DFT results

Calculations on the ligand transfer F* + Sn(acac)2 → acac* + SnF(acac), which hands acac to a top Sn atom (originally bonded to 6 F) on SnF4(001) (1.65 nm² cell) with r2SCAN+rVV10 yield a new O–Sn bond length in the product of 2.02 Å.